Compound & Space group & Case & Method & Remark & Result \\
\hline
gaseous [Bi(OiPr)3]2 & - & - & PBE0-D3(BJ) & - & shortest Bi–O bond distance between the central atom and a ligand 2.053 Å; longest Bi–O distance from central atom to ligand 2.625 Å; IAO charge on the central Bi 1.48 e; Q$_{Bader}$ of the central Bi 1.87 e; intramolecular distance between the two central atoms 3.924 Å \\
the reaction TaCpN(CO)* → TaCpN* + CO* on N-terminated ε-TaN(10-11) & - & - & rev-vdW-DF2 & - & transition-state Ta–C bond length for the bond being broken 3.38 Å; modulus of the imaginary harmonic frequency of the transition structure on a rigid slab 185 cm⁻¹; q$_{ads}$(TS), net Bader charge -1.10 e; ZPE correction to the forward barrier -0.04 eV \\
Al$_{7}$BN$_{8}$ & Cm & $\mathrm{Ga_{Al}}$ center, ordered compound, not a random alloy, Wyckoff site 4b, 4 × N at d$_{avg}$ = 1.90 Å & r2SCAN with HSE06 band edges & a charge may not be stable & ZPL position for electron capture by a center of charge +1 4.36 eV; Franck–Condon relaxation energy on electron trapping by the +1 charge state 1.06 eV; average phonon energy ⟨ħω⟩ for electron trapping at a defect of charge +1 63 meV; Huang–Rhys factor S (lower bound, electron capture, q = +1) 16.8; classical electron capture barrier ΔE$_{b}$ (initial charge +1) 2.58 eV; luminescence band width at 300 K for capture of an electron by the defect with charge +1 0.66 eV \\
isolated neutral Mg–K atom pair & - & lowest-energy state found, with respect to the isolated atoms & scalar-relativistic CCSD(T) & not checked against measurements & interatomic potential at 0.4 Å 1096.9 eV; interatomic potential at 0.45 Å 802.5 eV; interatomic potential at 0.5 Å 591.4 eV; interatomic potential at 0.6 Å 341.3 eV; interatomic potential at 0.7 Å 213.5 eV; interatomic potential at 0.8 Å 143.5 eV \\
amorphous HfO$_{2}$ with 6.7×10¹⁴ OH/cm² & - & reaction O-[C4H12NSi]* + HfCl4 → O-HfCl3* + [C4H12NSi]Cl at a full inhibitor layer of bis(dimethylamino)dimethylsilane (bound by SiMe2(NMe2)2 + H* → SiC4H12N* + C2H7N; 1.7 per nm²), less one molecule per cell,, lateral cell area: 1.19 nm² & r2SCAN+rVV10 & not checked against measurements; one patch of a glass that a learned potential made; other bonds change too & ΔE$_{rxn}$ (separated reactants → adsorbed products) -0.76 eV; overall reaction energy, separated reactants to separated products -0.16 eV \\
zinc-blende GaAs & F-43m & La migration by the interstitial mechanism, path: the lowest for long-range travel, charge +3 & r²SCAN & this method missed its lab check & lowest principal value of the elastic dipole difference, saddle point minus orientation-averaged ground state (positive = expansive) -4.7 eV; middle principal value of the elastic dipole difference between the transition state and the orientational average of the ground state, positive for expansion 4.4 eV; highest principal value of the activation elastic dipole tensor (saddle point minus orientation-averaged ground state, positive for expansion) 5.1 eV \\
a-InGaZnO (In:Ga:Zn = 2:1:1) & - & In atom (bonded to 6 O; 2.69 Å from the defect) at interstitial H (charge -1; as a hydroxyl; nearest metals Zn at 2.3 Å, In at 2.6 Å, In at 2.7 Å, In at 3.0 Å and In at 3.0 Å) & LAK on r2SCAN geometries & such values missed their lab check, which had only other elements; a learned potential made the glass; it may ionize in a larger cell; metals trap two of the electrons, and in HSE06 such forms are almost never as stable as charge +1; the sign means little, as η is near 1 & indium-115 quadrupolar coupling C_Q -122 MHz \\
AlCl3 adsorbed on single-layer WS2 without a substrate & - & non-dissociative adsorption, θ = 0.72 nm⁻² & r2SCAN+rVV10 & not checked against measurements & adsorption energy using one-half the total energy of free Al$_{2}$Cl$_{6}$ as the zero 0.00 eV \\
β-Si3N4(0001) with 6.0 NH2 and 6.0 NH per nm² & - & reaction N-H* + SiMe3Cl → N-SiMe3* + HCl (first ligand exchange), 1.50 nm² cell & transition-state theory on HSE06-D3(BJ)//r2SCAN+rVV10 & r2SCAN+rVV10 missed its lab check on barriers & lg(k/s⁻¹), adsorbed state → TS, at 300 °C 2.7; lg(k/s⁻¹), adsorbed state → TS, at 400 °C 3.9 \\
Pt_N defect in a freestanding h-BN monolayer & - & - & HSE06 & such sites, shapes and spins missed their lab check & total spin magnetization for charge state +1 0.0 μ_B; nearest-neighbour Pt–B distance in charge state +1 2.01 Å; Bader (QTAIM) charge of the Pt atom, q = +1 -0.92 e; total spin magnetization for charge state 0 1 μ_B; nearest-neighbour Pt–B distance in charge state 0 2.00 Å; Bader (QTAIM) charge of the Pt atom, q = 0 -1.24 e \\
CoCl2(10-14) & - & reaction Co(py)* + 2 Cl* → Co vacancy + CoCl2(py)(g) (py = pyridine) at a top Co atom (originally bonded to 5 Cl), 1.49 nm² cell & ωB97M-V//r2SCAN+rVV10 & not checked against measurements & desorption energy (E$_{des}$) of the etch product 3.06 eV \\
gas-phase reaction BF3(NH2Me) → BF3 + MeNH2 & - & - & a collision-limit estimate on PBE0-D3(BJ) & not checked against measurements & upper-limit estimate of log10(k$_{∞}$ / s⁻¹) at T = 200 °C 6.3; upper-limit estimate of log10(k$_{∞}$ / s⁻¹) at T = 300 °C 8.4; upper-limit estimate of log10(k$_{∞}$ / s⁻¹) at T = 400 °C 9.8 \\
gas-phase dissociative ionization e⁻ + GaH(NEtMe) → Ga(NEtMe)⁺ + H + 2 e⁻ & - & - & CCSD(T)//ωB97X-D3(BJ) & not checked against measurements & thermodynamic energy threshold E$_{thr}$ at 0 K 8.74 eV \\
alpha-Al$_{2}$O$_{3}$ & - & $\mathrm{P_{O}}$ center, spin-polarized, total moment 0 μB at charge state +5 and 1 μB at charge state +4 & DD-r2SCAN & it has rearranged away from the named sites; an unsure charge correction; such barriers missed their lab check, and real ones can be far lower & height of the crossing point above the initial-state minimum in the configuration coordinate diagram, hole capture at q = +4 0.54 eV; E$_{b}$ (Marcus), hole capture, q = +4 0.53 eV \\
gaseous Ti(NH2)3(NMe2) & - & - & PBE0-D3(BJ) & - & permanent electric dipole moment 0.41 D; energy of the highest occupied molecular orbital -6.33 eV; calculated HOMO/LUMO gap, ΔE$_{H}$-L 5.83 eV; ZPE 408.9 kJ mol⁻¹; absolute entropy at 298 K (standard state) 455 J/(mol K); wavenumber of the strongest IR-active mode in the harmonic approximation 713 cm⁻¹ \\
Mg substituting for Ga at the 180° domain wall on (10$\bar{1}$0) in wurtzite GaN & - & IDB* zigzag wall, q = -1, 99 Å² of wall per defect, wall kept planar as it moves & r2SCAN on r2SCAN+rVV10 geometries & not checked against measurements; uncorrected for its images' field, which can attract the wall & energy barrier for the DW to step through the point defect, easy direction of motion 3.366 eV; energy barrier for the domain wall to step through the defect in the harder direction 3.555 eV; overall energy barrier for the domain wall to pass the defect, easier direction 3.536 eV; highest overall energy barrier for domain-wall motion past the defect in the harder direction 3.555 eV \\